a (001)-oriented orthorhombic FeRh2Al8 surface (Immm, No. 71) (5.3 Å film) was studied in PBEsol (remark: not the ground state), where its electronic DOS in a window of about ±0.2 eV centered on the Fermi energy equals 0.387 states/eV per atom and its maximum spin magnetic moment on a single atom equals 0.505 μB. Within optB88-vdW, a (10-10)-oriented hexagonal La6RuSn2 surface (P-62m, No. 189) (21.8 Å film) is found to have a computed VBM–CBM gap of 0.00 eV. a (001)-oriented monoclinic YWN3 surface (C2/c, No. 15) (11.6 Å film) was studied in TM (remark: doubtful: it includes the strain energy of another functional's geometry), where its surface energy per unit area equals 1.77 J/m². A silver substitutional on silicon in C40 chromium disilicide (P6222, No. 180) (1 in 18) was studied in PBEsol, where its energy of substitution equals 2.73 eV. A (110)-oriented film of HfZrAg2 (about 7 Å thick, with Ti for the outermost Zr) was studied in HSE06 (remark: doubtful), where its electron work function equals 3.88 eV. Within PBEsol, monoclinic Ba4ZnHgO6 (Cc, No. 9) is found to have a ΔH_f of -2.12 eV/atom. Within r²SCAN, a neutral zirconium-on-cobalt antisite defect in trigonal Zr3Co2In3 (P31m, No. 157) (24-atom cell, from the pure elements) is found to have a formation energy E_f of 2.35 eV. a (100)-oriented tetragonal Tb2BiO2 surface (I4/mmm, No. 139) (7.7 Å film) was studied in PBEsol, where its mean nearest-neighbour distance equals 2.359 Å, its film thickness t from the outermost nuclear positions equals 5.884 Å and its minimum atomic pair distance r_min equals 2.112 Å. Within r2SCAN+SOC, monoclinic ScBiS3 (P21/m, No. 11) is found to have an orientationally averaged effective hole mass (harmonic average) of 0.671 m₀. tetragonal Rb2OsO4 (I-42m, No. 121) was studied in MACE-MPA-0 (machine-learned potential) (remark: doubtful: it relaxed to a cell whose proportions differ from the given one's by over 8%), where its C11 equals 32.74 GPa, its C12 equals 14.94 GPa, its C13 equals 7.94 GPa, its C33 equals 14.73 GPa and its C44 equals 0.29 GPa. Within optB88-vdW, a (10-10)-oriented rhombohedral Zr6RuIn surface (R-3, No. 148) (7.0 Å film) is found to have an electronic DOS in a window of about ±0.2 eV centered on the Fermi energy of 1.306 states/eV per atom. A neutral magnesium vacancy (site 1 of 2) in cubic Mg7TiH16 (Fm-3m, No. 225) (24-atom cell) was studied in r²SCAN, where its mean radial displacement of the defect's first coordination shell (positive outward) equals 0.256 Å and its max. displacement of host atoms equals 0.256 Å. Within r²SCAN, La6InGe2 (P-62m) is found to have an electronic DOS in a window of about ±0.4 eV centered on the Fermi energy of 1.004 states/eV per atom. Within HSE06, Ir2Sb2SeS (P21) is found to have a computed VBM–CBM gap of 2.03 eV. The (110) surface of SrCaSi (F-43m) (10.4 Å film) was studied in HSE06, where its computed min. direct gap equals 0.960 eV. TiMo3C2N2 (P3m1) was studied in HSE06, where its electronic DOS in a window of about ±0.4 eV centered on the Fermi energy equals 0.243 states/eV per atom, its spin polarization ratio near the Fermi energy equals -9.39 % and its maximum spin magnetic moment on a single atom equals 0.504 μB.